Calculated properties

1. amorphous InGaZnO4, O atom (neighbours Ga at 1.82 Å (which has 4 O), Zn at 1.98 Å (5 O), In at 2.26 Å (6 O), Zn at 2.29 Å (4 O); 3.9 Å from the defect) at interstitial H (charge -1; as H on metal; nearest metals Ga at 1.6 Å, Zn at 1.8 Å, Zn at 2.9 Å, Ga at 3.1 Å and Zn at 3.5 Å): LAK on r²SCAN geometries (remark: such values missed their lab check; a learned potential made the glass; usually not the lowest form at this charge; includes a lasting rearrangement of the glass; the sign means little, as η is near 1) ¹⁷O quadrupole coupling C_Q (eQV_zz/h) -3.16 MHz, quadrupole asymmetry parameter η 0.89